Calculated properties

CmO2 (space group Fm-3m), Ta_Cm, 1 in 8 by LDA+U -> net spin magnetisation per cell 43 μB, largest on-site spin moment 6.221 μB
Mg3ZrAu2 (space group Pmc21), (110) slab, 4.0 Å film by HISS (remark: doubtful: it includes the strain energy of another functional's geometry) -> surface energy σ 1.21 J m-2
Ti4MoC4N (space group R-3m), O substituting for N, 1 in 4 by HSE12 -> electronic density of states near the Fermi level (within about 0.4 eV) 0.253 states/eV per atom
SrYCuSeTe2 (space group Cmcm), Ni_Cu, 1 in 6 by PBEsol (remark: doubtful) -> net spin magnetisation per cell 0.226 μB, largest on-site spin moment 0.140 μB
NiPS (space group P21/c) by r2SCAN -> formation enthalpy -0.43 eV per atom
MgNi2In (space group P4/mmm), Cu substituting for Mg, 1 in 8 by BEEF-vdW -> energy of substitution 0.70 eV
Fe2Co3Ni2 (space group C2/m), (100) slab, 7.7 Å film by TM -> computed bandgap energy 0.00 eV
Ru2Co2NiAl5 (space group Amm2), (010) slab, 8.1 Å film by HSE12s -> magnetization M 0.31 Bohr magnetons per atom
MgTiNi2Bi2 (space group I-42d) by HSE06 -> V/N 18.7 Å³/atom
Pd4Cd4Bi (space group C2/m) by r2SCAN -> computed bandgap energy 0.00 eV
K2MoO2S2 (potassium dithiomolybdate) (space group C2/c), Mo_i (q = 0), 28-atom cell, from the pure elements by PBEsol -> formation enthalpy 3.42 eV
BaAl2Ti2O8 (space group P-3), (10-11) slab, 12.3 Å film by r²SCAN+D3(BJ) -> electron affinity 1.93 eV
cubic calcium hexafluorozirconate, (001) slab, 12.8 Å film by N12 -> electron affinity 2.90 eV
La9ScSn2 (space group P4/mmm), neutral La vacancy (site 3 of 4), 24-atom cell by HSE06 -> electronic density of states near the Fermi level (within about 0.4 eV) 1.041 states/eV per atom
ordered Mg0.25Zn0.5Hg0.25Se0.25Te0.75 (space group Pm) by MACE-MPA-0 (machine-learned potential) -> transverse sound velocity v_t of the polycrystalline aggregate 1.750 km s⁻¹, Debye temperature Θ_D from the average sound velocity 185.8 K
BaCaZn (space group C2/m), (010) surface, 4.4 Å film by HSEsol -> computed bandgap energy 0.00 eV
Ti6TaCo5 (space group Immm), (001) slab, 6.3 Å film by r2SCAN (remark: doubtful) -> work function 4.15 eV
PtSSe (space group P-3m1), atomically thin sheet, 1 layer by LDA (remark: doubtful) -> valence band maximum below the vacuum level 5.85 eV
AgP3O8 (space group C2/m), (110) slab, 12.3 Å film by r2SCAN -> computed lowest direct bandgap 2.915 eV
Sc5InAl2 (space group I4/mcm) by r2SCAN -> unit-cell parameter a 7.611 Å, c 12.24 Å
tetragonal strontium hafnate, Pt_Hf, 25% Pt by evGW0@r²SCAN -> computed largest gap near E_F 4.149 eV, computed gap between the highest occupied and lowest unoccupied levels 4.149 eV [experiment: undoped SrHfO3 (cubic perovskite, Pm-3m): band gap 6.1 eV]
Mg2GaHg5Te8 (space group P1), close pair by r²SCAN+D4 (remark: doubtful: it includes the strain energy of another functional's geometry) -> binding energy E_b of the defect pair (negative for attraction) 0.444 eV
VZnGa2 (space group I-4m2), (100) surface, 7.3 Å film by LDA (remark: doubtful: the cells may be in different spin or electronic states, so their differences needn't come from the stated change) -> electronic density of states near the Fermi level (within about 0.2 eV) 0.805 states/eV per atom
In5AlP6 (space group C2), Te_P (site 3 of 3), 1 in 18 by mBEEF (remark: doubtful: it includes the strain energy of another functional's geometry) -> energy of substitution 1.28 eV
Ba2ZnSi2O7 (space group C2/c) by SevenNet-0 (machine-learned potential) -> formation enthalpy -2.80 eV per atom
FeCoNi3 (space group I4mm), (110) slab, 5.2 Å film by r2SCAN -> average nearest-neighbor distance 2.431 Å, slab thickness between the outermost nuclei 3.622 Å, shortest interatomic distance 2.410 Å
Ca3Mn6S2I16 (space group Cm), middle pair by rVV10 -> net spin magnetisation per cell 28 μB, largest on-site spin moment 4.501 μB, binding energy E_b of the defect pair (negative for attraction) 0.040 eV
ordered AlAs0.8Sb0.2 (space group Cm), Si_As (site 2 of 4), 1 in 20 by HSE06 (remark: doubtful: it includes the strain energy of another functional's geometry) -> energy of substitution 2.44 eV
Mo2VReTe8 (space group Pmm2), Br substituting for Te (next to 2 Mo and 1 Re), 12.5% Br by r²SCAN+rVV10 (remark: doubtful) -> net spin magnetisation per cell 1.299 μB
USeTe (space group Pnma), (110) slab, 7.3 Å film by vdW-DF2 (remark: doubtful: it includes the strain energy of another functional's geometry) -> surface energy σ 0.30 J m-2
EuHg3 (space group P63/mmc) by PBEsol (remark: not the ground state) -> Debye temperature Θ_D from the average sound velocity 115.1 K
ordered Y3Sc0.5Ga0.5N4 (space group R-3m), H_i (q = 0), 48-atom cell by r2SCAN -> maximum host-atom displacement Δr_max 0.174 Å